When NiCr2Te4 [No. 227] is calculated with DFT-r2SCAN, the ωp,mid/ωp,max (principal values) is 1, the solar absorptivity of a planar surface is 58 %, the visible light transmission (VLT) at 10 nm film thickness is 43 %, the plasmonic figure of merit −ε′/ε″ at 532 nm is 0.00, the optical reflectivity at a wavelength of 532 nm is 35 % and the difference in %R between polarizations (λ = 532 nm) is 0 points.
When BiRhTe [No. 198] is calculated with DFT-HSE06, the calculated direct band gap is 0.65 eV, the density is 10.54 g/cm^3 and the energy above the convex hull of competing phases is -90 meV/atom. In experiments on BiRhTe (pyrite type), the density is 10.61 g/cm³ (298 K, X-ray density).
We ran DFT-r2SCAN on MgBe3Te4 [No. 215] and found that its lattice thermal conductivity along the most conductive direction at 300 K (BTE, r2SCAN) is 19.55 W/(m K) and its κL(isotopically pure)/κL(natural) − 1 (r2SCAN, 300 K) is 13.1 %.
When orthorhombic perovskite CaTiO3 (carriers: electrons) is calculated with DFT-HSE06, the me* (HSE06, lightest direction) is 0.71 mₑ, the largest principal electron effective mass (HSE06) is 1.03 mₑ, the assured conduction-band density of states effective mass at the HSE06 level is 1.29 mₑ, the Nv*K* (electrons, HSE06) is 1.8, the assured HSE06 conduction-band complexity factor is 1.8 and the minimum vertical separation between the two lowest conduction bands near the CBM (HSE06) is 0.02 eV.
When In2AlP3 [No. 119] is calculated with Boltzmann equation in the hybrid HSE06, the proportion of lattice thermal conductivity due to interband phonon tunnelling at 300 K (Boltzmann transport, HSE06) is 0.26 %, the κL anisotropy (max/min) at 300 K from the HSE06 phonon BTE is 1.43, the smallest principal value of the HSE06 BTE lattice thermal conductivity tensor at 300 K is 28.08 W/(m K), the HSE06-BTE average phonon linewidth normalized by frequency at 300 K is 0.46 %, the average lattice thermal conductivity at 300 K from the Boltzmann transport equation (HSE06) is 36.21 W/(m K) and the directionally averaged HSE06 κL at 300 K with 20 nm grains is 4.41 W/(m K).
We ran DFT-r2SCAN on the (20-3) surface of Sr2PtZn3 [Cm] and found that its E_surf is 0.8 J/m^2.
When the (22-1) surface plane of CuPdF4 [No. 12] is calculated with DFT-r2SCAN, the E_surf is 0.7 J/m^2.
We ran DFT-r2SCAN on HfAs2 [No. 62] and found that its logarithmic average phonon frequency ω_log is 16.4 meV and its r2SCAN product λ⟨ω²⟩ of EPC constant and mean square phonon frequency is 53 meV².